r²SCAN run on LaPdZn (P31m), Y_{La}, 1 in 9 finished: substitution energy E_sub = -0.1 eV
r²SCAN run on Mg3RhAg2 (P-3m1), neutral Rh vacancy, 48-atom cell, from the pure elements finished: defect formation energy = 1.2 eV
GGA-PBEsol run on HfCu₄Zn₄ (110) (I4/mmm), 11.9 Å film finished: average DOS within approximately ±0.2 eV of the Fermi level = 0.448 states/eV per atom
r²SCAN-L run on In₂SbSe (P4/mmm), Bi_{In} (next to 2 Sb and 4 Se), 1 in 16 finished: average DOS within approximately ±0.4 eV of the Fermi level = 0.322 states/eV per atom